Simulation summary

Calculations on the (100) surface of C54 TiGe2 in Fddd (3.8 Å film) with DFT (PBE) yield a WF of 3.99 eV. Calculations on a germanium-for-silicon substitution in La2FeCoSi2 in P-4m2 (on 1 of 8 sublattice sites) with DFT (r2SCAN) yield a substitutional energy of 0.28 eV. With revPBE, we obtain for HfZr3CN3 in Pmmm an average DOS within approximately ±0.4 eV of the Fermi level of 0.288 states/eV per atom. With DFT (r2SCAN), we obtain for Hf2TaNbWC5 in Cm an average DOS within approximately ±0.4 eV of the Fermi level of 0.295 states/eV per atom and an energy relative to the composition-weighted average of Hf2TaNb2C5 and Hf2TaW2C5 in their C2/m forms of -1.835 meV atom⁻¹.